Computed values

r2SCAN gives the Pa-Ni-Ga compound PaNiGa₂ in Cmcm, no. 63 a formation energy of -0.43 eV/atom.